DFT results

According to RPBE harmonic vibrations, Ni3Ru/Ni(111), 0 °C has a C-O bond stretching frequency of CO in the on-top position of 2007 1/cm.

At the RPBE harmonic vibrations level, Pt/Re/Ru(0001), 200 °C shows a C-O bond stretching frequency of CO in the on-top position of 2064 1/cm.